We ran LDA on Re2O4Cl5 (P1) (remark: doubtful) and found that its effective mass of electrons is 4.80 m_0. We ran PW91 on Sn2CGe (Pm) (remark: doubtful) and found that its D(E) averaged from about 0.2 eV below to about 0.2 eV above E_F is 0.349 states/eV per atom.